Simulation summary

r²SCAN predicts that an Al_i center in Al3Nb (space group I4/mmm) (D0₂₂ phase) (remark: a host atom left its site as it relaxed) has a point-defect relaxation volume from a 256-site supercell calculation of 19.2 Å^3 and a d_min(defect–Al) of 2.31 Å. HSE06 on r2SCAN geometries gives an O atom (bonded to 2 In and 2 Zn; 3.28 Å from the defect) at interstitial H (charge +1; as a hydroxyl; nearest metals Ga at 2.4 Å, Zn at 2.5 Å, Zn at 2.6 Å, In at 2.9 Å and Zn at 2.9 Å) in amorphous InGaZnO4 (cooled at 270 K/ps) (remark: such values missed their lab check; a learned potential made the glass; includes a lasting rearrangement of the glass) a NQCC C_Q for ¹⁷O of -1.57 MHz. a collision-limit estimate on r2SCAN-D4//PBE0-D3(BJ) predicts that the gas-phase reaction CuCp(C2H4) → CuCp + C2H4 (remark: not checked against measurements) has a log10 of an upper bound on the high-pressure rate constant in s⁻¹ at 200 °C of -7.2, a log10 of an upper bound on the high-pressure rate constant in s⁻¹ at 300 °C of -2.9 and a log10 of an upper bound on the high-pressure rate constant in s⁻¹ at 400 °C of 0.0. RPBE//rev-vdW-DF2 gives Sc(CH3CH(CH2)CH3)I2* → ScI2* + CH3CH(CH2)CH3* on the Al/Sc-terminated Al3Sc(111) surface (remark: this method puts whole depositions too far uphill) a reaction energy E_rxn, non-interacting separate adsorbates of 0.25 eV. r2SCAN+rVV10 gives one CO molecule in organosilicate glass (SiCOH) with 25% of the bridging O atoms replaced by CH2 (Si32C16O48H32 supercell) (energetically preferred site in one glass model, centered 2.88 Å from the nearest atom of the unperturbed network, closest approach O–H at 2.58 Å, guest at rest) (remark: the glass is a bond-switching model) a rigid-host harmonic ω_max of the guest of 2190 cm⁻¹, a 2nd highest harmonic frequency of the guest (host atoms fixed) of 110 cm⁻¹, a rigid-host harmonic frequency ω of guest mode 3 (in descending order of frequency) of 90 cm⁻¹, a 4th highest harmonic vibrational wavenumber of the guest in the rigid glass of 80 cm⁻¹ and a 5th highest harmonic vibrational wavenumber of the guest in the rigid glass of 50 cm⁻¹. r2SCAN+rVV10 predicts that the 180° domain wall on (110) in tetragonal PbTiO3 has a mean Pb bond length inside a domain of 2.644 Å, a mean Ti bond length inside a domain of 1.929 Å, an avg. Pb bond length, DW region of 2.838 Å, an avg. Ti bond length, DW region of 1.928 Å, an average Pb bond length at the saddle point of domain-wall motion of 2.758 Å and an average Ti bond length at the saddle point of domain-wall motion of 1.954 Å. PBE0-D3(BJ)//ωB97X-D3(BJ) predicts that the gas-phase electron-impact dissociative ionization CF2Cl2 + e⁻ → F⁺ + CFCl2 + 2e⁻ has a 0 K thermochemical limit for the reaction of 22.16 eV. ωB97M(2)//PBE0-D3(BJ) gives the gas-phase reaction [Sr(OEt)2]2 → 2 Sr(OEt)2 (remark: not checked against measurements) a dissociation enthalpy (T = 298 K) of 247.2 kJ mol⁻¹. rev-vdW-DF2 predicts that IrF6 adsorbed on Ir(111) precovered with 11.6 Al per nm² (1.03 nm² cell) (remark: this method missed its lab check on clean surfaces; the surface itself rearranges; an adsorbed state may be short-lived; it may split as it lands; the search may have missed a lower arrangement of the layer) has a surface binding energy of the adsorbate, E_b (negative if bound) of -6.87 eV. r2SCAN+rVV10 gives the etch step (*N)2(*NH)SiCl + HF(g) → (*N)2(*NH)SiF + HCl(g) (HF replacing Cl) on (0001)-oriented β-Si3N4 covered by NH2 and NH species at respective areal densities of 6.0 and 6.0 per nm² (supercell cross-section 1.50 nm²) a ΔE_ZPE, adsorbed reactant to TS of -0.04 eV, a ZPE correction to E_TS (referenced to the separated reactants) of 0.02 eV, a ΔZPE_ads (before reaction) of 0.06 eV and a ΔZPE of reaction (isolated reactants to isolated products) of -0.03 eV. rev-vdW-DF2 gives the reaction IrF6* + AlCl2* → IrF5* + AlCl2F* on Al/Ir-terminated IrAl(110) (remark: this method puts whole depositions too far uphill; the surface itself rearranges) a reaction energy E_rxn, non-interacting separate adsorbates of -2.84 eV. vdW-DF2 predicts that pyrrole adsorbed on bare TiN(100) (adsorbed as the whole molecule, 0.86 per square nanometre) (remark: the same calculation in r2SCAN+rVV10 missed its lab check) has an adsorption energy, negative when adsorption is favourable of -0.53 eV. GGA-PBEsol gives Ti-doped tetragonal ZrO2 (P42/nmc) with 6.25% of the cation sites substituted (film constrained in plane to the (111) net of the polar phase, biaxially strained by -3%, own lowest-energy orientation, alloy modeled by one Zr30Ti2O64 SQS) (remark: not checked against measurements; the tetragonal cell is distorted, and is tetragonal only on average) a computed E_g (counting any defect levels) of 3.4 eV. r2SCAN-D4/SMD//B3LYP-D4 with no outer waters gives the aqueous equilibrium [Cu(H2O)6]²⁺ + HPO4²⁻ ⇌ [Cu(HPO4)(H2O)4] + 2 H2O (ligand, in any protonation state: phosphate) (remark: the same calculation in ωB97M-V/SMD missed its lab check; the method's mean absolute error on like measurements is 8.8 log units) a log10 K_assoc at T = 25 °C of 18.5. scalar-relativistic LDA gives an isolated neutral Zn–Rh atom pair (head-on impact, CM-frame energies, lowest electronic state obtained) (remark: not checked against measurements) a distance of closest approach at 1 eV of 1.786 Å, a distance of closest approach at 3 eV of 1.694 Å, a distance of closest approach at 10 eV of 1.522 Å, a distance of closest approach at 30 eV of 1.316 Å, a distance of closest approach at 100 eV of 1.064 Å and a distance of closest approach at 300 eV of 0.832 Å. r2SCAN+rVV10 gives an inhibitor layer of aniline (bound by aniline + OH* → C6H6N* + H2O) on OH-terminated amorphous Ta2O5 (4.7 OH nm⁻²) (lateral cell area 1.27 nm², 0.8 molecules per square nanometre) (remark: one patch of a glass that a learned potential made; the slab has a lower form) a projected vdW area of the molecules per unit surface area, overlaps counted once of 0.29, a largest pinhole diameter of 8.2 Å and a mean top-atom height of the adsorbed molecules above the surface of 0.9 Å.